Calculated properties

With rev-vdW-DF2//r²SCAN+rVV10, we obtain for the reaction Hf* + NbF5(g) → [1 Nb in Hf's place, with 1 F adsorbed]* + HfF4(g) at a top Hf atom (originally bonded to 6 O) on clean monoclinic HfO2(-111) surface (A = 1.31 nm² per surface cell) (remark: not checked against measurements) an energy change of the conversion reaction of -0.72 eV. With rev-vdW-DF2//r²SCAN+rVV10, we obtain for the reaction H* + H* → H2(g) (recombinative desorption; both atoms leave one Ge atom) with both atoms from the first of two neighbouring top atoms that aren't dimerised (GeH-H and SnH-H) on Ge(001)-(2×1):H (lateral cell area of 2.56 nm²) (remark: not checked against measurements) a reaction energy to the separated products of 0.37 eV and a reaction energy with products still adsorbed of 0.62 eV. With HISS, we obtain for interstitial H near the interface of SiO2 on Si0.75Ge0.25(001) strained to Si (8.3 Å deep in Si0.75Ge0.25 (interface 1), coordination 1 Ge + 1 Si in charge state +1, 1 Si in charge state -1) (remark: one site in one model; the same calculation in HSE06 missed its lab check) a Fermi level position above the Si0.75Ge0.25 VBM where the stable charge state changes between +1 and -1 of 0.71 eV. Calculations on the reaction O-H* + SiMe3(NHSiMe3) → O-SiMe2(NHSiMe3)* + CH4 (first ligand exchange) on amorphous SiO2 with 4.1 OH per nm² (1.45 nm² cell) with HSE06-D3(BJ)//r²SCAN+rVV10 (remark: r2SCAN+rVV10 missed its lab check on barriers; one patch of a glass that a learned potential made) yield an intrinsic activation energy (adsorbed state to transition state) of 1.63 eV, an energy of the activated complex with the isolated reactants taken as zero of 0.32 eV, an E(TS) − E(adsorbed products) of 2.50 eV and an overall barrier for reaction and desorption, taken as the largest uphill energy difference from any earlier to any later state of 1.63 eV. With rev-vdW-DF2, we obtain for the vaporization of 1/2 In2I6(s) as InI3(g) (hypothetical P21/c molecular crystal with 2 formula units in the primitive cell, packing taken from the Ga analog) (remark: this method missed its lab check on differences between like compounds; probably too high, as the crystal has no thermal expansion or disorder; the real compound may be bridged, and far less volatile) an entropy change on sublimation at 298 K and 1 bar of 177 J/(mol K). Calculations on HfCo2Si2 (space group No. 139) (structure optimized with r2SCAN) with LAK yield a vF (Fermi-surface average) of 5.40 ×10⁵ m/s. With LAK + Boltzmann transport with a constant mean free path, we obtain for ScNi4Sn (space group No. 216) (structure optimized with r2SCAN) (remark: the same calculation in r2SCAN missed its lab check) a single-band carrier concentration at 295 K from the absolute value of the mean RH of 3.71 ×10²² cm⁻³ and a Hall mobility at 295 K divided by the mean free path in nm of 1.16 cm²/(V s). With transition-state theory on r²SCAN+rVV10, we obtain for the reaction O-H* + GaMe3 → O-GaMe2* + CH4 (first ligand exchange) on (010)-oriented β-Ga2O3 with a hydroxylated surface, 5.8 terminal and 5.8 bridge-bonded OH per nm² (lateral cell area of 1.37 nm²) (remark: this method missed its lab check on barriers) a log10 of the rate constant in s⁻¹ from the adsorbed state at 400 °C of 8.1. Calculations on a coherent rutile TiO2/GeO2 multilayer with periodic (101) stacking (alternating 2 and 1 cation planes, zero stress, space group P21/c, ideal rutile axes) with r²SCAN+rVV10 (remark: not checked against measurements) yield a lattice constant a of 4.519 angstrom, a unit cell parameter b of 4.516 angstrom, a lattice parameter c of 2.944 angstrom, a volume per formula unit of 30.04 Å^3 and a maximum angular distortion of the unit cell from 90° of 0.1 °. Calculations on slip by 1/2[1-10] on (110) in BeSe (space group F-43m) with LDA on r²SCAN geometries (remark: not checked against measurements) yield an unstable stacking energy, atoms relaxed only perpendicular to the fault plane of 1767 mJ/m². With PBEsol on r²SCAN+rVV10 geometries, we obtain for perovskite SrHfO3 with 1 Al substituting for Hf and 1 H interstitial per 8 formula units (minimum-energy configuration among those sampled, fully optimized, P1 symmetry, a ≤ b ≤ c in pseudocubic notation) (remark: this method missed its lab check) a high-frequency dielectric constant along a of 4.39, an ε∞ (E ∥ b) of 4.25 and an optical permittivity ε∞ along c of 4.39. With r²SCAN+rVV10, we obtain for SiH3(NEt2) adsorbed on Ru(0001), with a quarter layer of O in hcp hollows (2×2) (adsorbed as the whole molecule, 0.99 per square nanometre) (remark: not checked against measurements; at best metastable, as a reacted form is lower in r2SCAN+rVV10) an energy of adsorption, negative when adsorption is favorable of -1.51 eV. Calculations on surface-bound CHC on the Si-terminated (112) plane of tetragonal-phase WSi2 (lateral cell area: 1.24 nm²) with RPBE//rev-vdW-DF2 (remark: not checked against measurements; the surface itself rearranges; a forced packing, past saturation) yield an average formation energy per adsorbate at a coverage of 13.7 nm⁻², relative to gas-phase CH4 and H2 of 4.59 eV and an average formation energy per adsorbate at a coverage of 14.5 nm⁻², relative to gas-phase CH4 and H2 of 4.82 eV. With r²SCAN-D4//ωB97X-D3(BJ), we obtain for the gas-phase dissociative ionization e⁻ + TaO(OMe)2 → Ta(OMe)2⁺ + O + 2 e⁻ (remark: not checked against measurements; a ground state's spin is unsure) a reaction threshold energy from thermochemistry at 0 K of 14.38 eV. With rev-vdW-DF2//r²SCAN+rVV10, we obtain for the reaction ZrCl3* + F* + HCl(g) → ZrCl4* + HF(g) at a top Zr atom (originally bonded to 6 F) on β-ZrF4(-111) (1.80 nm² cell) (remark: not checked against measurements; a state may be metastable) a reaction energy of ligand uptake of 0.82 eV. Calculations on the reaction P-O + H2 → P-H + H-O of one molecule with one P-O bond in BPSG with an atomic ratio B:P:Si = 3:2:14 (modeled as Si28B6P4O75) (at a representative 1.57 Å P–O bond, attacked P coordinated by 4 O, leaving O by 1 P and 1 Si, P–O–Si angle 128°) with PBE0-D3(BJ) on r²SCAN+rVV10 geometries (remark: the same calculation in r2SCAN+rVV10 missed its lab check on reaction energies; the glass is a bond-switching model) yield an energy of reaction from the separated gas molecule and glass, negative when energetically favored of 0.47 eV. Calculations on the dissociation of Mo(OH)Cl2* into MoCl2* and OH* on Mo/N-terminated β-Mo2N(001) with RPBE//rev-vdW-DF2 (remark: this method puts whole depositions too far uphill) yield a reaction energy for separately adsorbed reactants and products of 0.22 eV. With rev-vdW-DF2//r²SCAN+rVV10, we obtain for the reaction AlHMe2 → C2H6Al* + H* (by C-H scission, on the surface's metal atoms; AlHMe2 = hydridodimethylaluminium) on TiN(100) (clean surface) (slab cell with a surface area of 1.16 nm²) (remark: not checked against measurements) an energy of the adsorbed products relative to the separated reactants of -0.99 eV. Calculations on the gas-phase reaction Pd(EtCp)2 → Pd(EtCp) + EtCp with r²SCAN-D4//PBE0-D3(BJ) (remark: not checked against measurements; a ground state's spin is unsure) yield a bond dissociation energy at 298 K (as an enthalpy) of 259.5 kJ mol⁻¹. With DFT (r2SCAN), we obtain for interstitial H in amorphous In-Ga-Zn oxide (In:Ga:Zn = 2:3:1) (charge -1, as a hydroxyl whose O is bonded to Ga at 1.95 Å, Zn at 2.01 Å, with the next O 1.88 Å from H) (remark: a learned potential made the glass; this method's wavenumbers just missed their lab check) a harmonic vibrational frequency of the O-H stretch of 3391 cm^-1, an O–H bond distance of 0.982 angstrom and a H Bader charge of 0.61 e. Calculations on substitutional copper on the aluminum site in alpha-Al2O3 (charge-state-specific ground-state geometry) with hybrid DFT (HSE06) (remark: not checked against measurements) yield a trap level Et − Ev (-/2-) of 5.13 eV, a dε(-1/-2)/dP, referenced to the VBM of 27 meV/GPa and a linear pressure coefficient of E_CBM − ε(-1/-2) of 25 meV/GPa. With ωB97X-D3(BJ), we obtain for the reactant complex of the gas-phase reaction Mo(CO)5 + HOSiH2OSiH2OH → MoH(OSiH2OSiH2OH)(CO)5 (singlet; second reactant: a molecular model of a pair of neighbouring silanols; surface modeled: silica) a hydrogen–oxygen distance for the bond that the reaction cleaves of 0.97 angstrom, a H-O Mayer bond order (bond broken by the reaction) of 0.89, a d(Mo–H) for the bond formed by the reaction of 2.79 angstrom, a Mayer bond order for the molybdenum–hydrogen bond established in the course of the reaction of 0.02, a d(Mo–O) for the bond formed by the reaction of 2.35 angstrom and a Mayer bond order for the molybdenum–oxygen bond established in the course of the reaction of 0.23. With rev-vdW-DF2, we obtain for Ti(CH2) bound to the Si-terminated (210) face of TiSi (unit cell with b < c < a) a maximum C-H bond length within the adsorbate of 1.14 angstrom. Calculations on the gas-phase dissociative ionization e⁻ + GaMe(NHMe) → GaMe + NHMe⁺ (rearranged) + 2 e⁻ with r²SCAN-D4//ωB97X-D3(BJ) (remark: not checked against measurements) yield a reaction threshold energy from thermochemistry at 0 K of 8.04 eV.